DFT results

Zr4Ag3 [I4/mmm], (100) face, d_slab = 8.4 Å by r2SCAN+SOC => E_vac − EF 3.38 eV
ZrAgAl [P-6m2], (11-20) face, d_slab = 9.0 Å by r2SCAN+rVV10+SOC => E_vac − EF 4.42 eV
NbMo2Se4Te2, neutral tellurium antisite on the selenium site (next to 2 Mo and 1 Nb) in a sheet, 27-atom host supercell by OFR2 (remark: doubtful) => E_vac − EF 5.11 eV
YScGe2 [Pmc2_1], (110) face, d_slab = 9.4 Å by PBEsol => E_vac − EF 3.08 eV
Ta4N5, (100) film, about 14 Å thick, with C for the outermost N by HSEsol (remark: doubtful) => E_vac − EF 3.73 eV
Pt2Ni5Ga2 [C2/m], (110) face, d_slab = 6.8 Å by PBEsol => E_vac − EF 5.00 eV
Ta2Ir2AlSb [I-42d], (110) face, d_slab = 10.7 Å by LDA => E_vac − EF 4.63 eV
CrAl [P4/nmm], (100) surface, 11.9 Å film by LDA => E_vac − EF 4.17 eV
Y2ZnAl [Fm-3m], (110) face, d_slab = 10.0 Å by mBEEF => E_vac − EF 3.68 eV
SrAuBi2 [P4/nmm], (100) face, d_slab = 4.7 Å by HSE06 => E_vac − EF 3.85 eV
CaPdIn2 [Cmcm], (001) face, d_slab = 3.9 Å by vdW-DF3-opt1 => E_vac − EF 3.85 eV
La3BiSe2 [P-3m1], (10-10) surface, 15.2 Å film by PBEsol => E_vac − EF 3.05 eV
FeCo2Pt [P4mm], (110) face, d_slab = 3.7 Å by PBEsol+SOC => E_vac − EF 4.99 eV
Ir3Rh2 [I4/mmm], (110) surface, 5.7 Å film by r2SCAN+SOC => E_vac − EF 5.26 eV
Ta2CrSe6 [C2/m], 2D sheet, N = 2 layers by rVV10 => E_vac − EF 5.01 eV
MgPdAuZn, (110)-oriented film, ca. 13 Å thick, outermost gold exchanged for platinum by HSE06 => E_vac − EF 4.23 eV
CaHf2Ir2 [I4/mmm], (100) face, d_slab = 6.6 Å by r2SCAN => E_vac − EF 3.75 eV
AgCoF4 [Cmmm], (010) surface, 10.9 Å film by PBEsol (remark: not the ground state) => E_vac − EF 6.81 eV
Co2Ni2Cu, (10-10) film, about 8 Å thick (on the ordered crystal's own axes), with Pd for the outermost Ni by r2SCAN => E_vac − EF 4.39 eV
CaYRh2 [P4/mmm], (110) face, d_slab = 4.8 Å by r2SCAN => E_vac − EF 3.18 eV
Ti4FeZn [P4/mmm], (110) face, d_slab = 10.4 Å by LDA => E_vac − EF 4.33 eV
LaFeCoB2 [I-4m2], (100) face, d_slab = 5.4 Å by vdW-DF-C09 => E_vac − EF 3.66 eV
ScTi3 [Cmcm], (001) surface, 4.7 Å film by TM => E_vac − EF 3.87 eV
YTaN2 [Pnma], (010) face, d_slab = 6.4 Å by HSE12s+SOC => E_vac − EF 3.34 eV
MgSc2B6, (10-10)-oriented film, approximately 14 Å in thickness, {11-20}-oriented in the parent hexagonal frame, zirconium in place of the outermost scandium by r2SCAN => E_vac − EF 3.78 eV
Hf5Te4 [I4/m], (110) face, d_slab = 15.0 Å by HSE03 => E_vac − EF 3.47 eV
K2PtSb2 [Cmcm], (100) surface, 10.3 Å film by mBEEF => E_vac − EF 3.32 eV
MgAgSn [I4/mmm], (110) face, d_slab = 9.0 Å by N12 => E_vac − EF 3.66 eV
Nb2Co, (101)-oriented film, ca. 10 Å thick, outermost cobalt exchanged for nickel by PBEsol => E_vac − EF 4.16 eV
Sr3NBi [P6_3/mmc], (11-20) face, d_slab = 14.5 Å by r2SCAN => E_vac − EF 2.42 eV
Ba2Pt2Al [R-3m], (10-10) face, d_slab = 3.8 Å by HSE06 (remark: doubtful: the cells may differ in a second way, such as a distortion that only some of them made, so their differences needn't come from the stated change) => E_vac − EF 2.35 eV
Ti6Bi2N [P-3m1], (0001) face, d_slab = 14.4 Å by r2SCAN => E_vac − EF 3.94 eV